optB88-vdW gives orthorhombic RhPtO₄ [No. 47] (-2.4% biaxial strain in the (001) plane) a density of states within about 0.4 eV of the Fermi energy of 0.518 states/eV per atom.
DFT-r2SCAN gives monoclinic AlGaNAs [No. 8] (Cm order with 56% unlike pairs) a density of states within about 0.4 eV of the Fermi energy of 0.105 states/eV per atom and an energy per atom referenced to the Cm-ordered phase with 67% unlike pairs of -24.26 meV/atom.